{"formula": "amorphous indium gallium oxide with an atomic In:Ga ratio of 2:1", "case": "In atom (neighbours O at 2.12, 2.18, 2.26, 2.27, 2.31 and 2.37 Å; nearest metal In at 3.26 Å; 5.87 Å from the defect) at an O vacancy holding one H (charge 0; as H on metal; the missing O was bonded to 2 In and 1 Ga; nearest metals Ga at 1.9 Å, In at 2.2 Å, In at 2.3 Å, In at 3.4 Å and In at 3.5 Å)", "xc": "HSE06 on r2SCAN geometries", "remark": "not checked against measurements; a learned potential made the glass; this method's Ga and In couplings were 30 to 70% too small in two measured radicals; the isotropic part lacks core polarization; this form is never the stable one in HSE06", "isotropic ¹¹⁵In hyperfine coupling [MHz]": 42.3, "principal ¹¹⁵In hyperfine value (smallest in size) [MHz]": 41.6, "principal ¹¹⁵In hyperfine value (middle in size) [MHz]": 41.7, "principal ¹¹⁵In hyperfine value (largest in size) [MHz]": 43.8}
{"formula": "amorphous InGaZnO4 (cooled at 3 K/ps)", "case": "In atom (neighbours O at 2.03, 2.04, 2.13, 2.34 and 2.54 Å; nearest metal Zn at 3.28 Å; 2.59 Å from the defect) at an O vacancy (charge +1; the missing O was bonded to 1 In, 1 Ga and 2 Zn; nearest metals Ga at 1.8 Å, Zn at 2.1 Å, Zn at 2.5 Å, In at 2.6 Å and Ga at 3.5 Å)", "xc": "LAK on r2SCAN geometries", "remark": "not checked against measurements; a learned potential made the glass; it may ionize in a larger cell; the isotropic part lacks core polarization; this form is never the stable one in HSE06", "isotropic ¹¹⁵In hyperfine coupling [MHz]": 84.0, "principal ¹¹⁵In hyperfine value (smallest in size) [MHz]": 82.0, "principal ¹¹⁵In hyperfine value (middle in size) [MHz]": 83.0, "principal ¹¹⁵In hyperfine value (largest in size) [MHz]": 86.0}